PET-OMat-S (machine-learned potential) run on Ag2CuSn [P4/mmm] (remark: without LO-TO splitting) finished: ω_max(Γ) = 151 cm-1
AM05 run on HfCuGa [P-62m] finished: cell volume per atom = 15.5 A^3/atom
vdW-DF2 run on KInBiH [P3m1] finished: formation energy = -0.27 eV atom⁻¹
r2SCAN+rVV10 run on SnReS4 [C2/m], using the SnReSe4 cell parameters finished: net magnetization = 0.46 μ_B/atom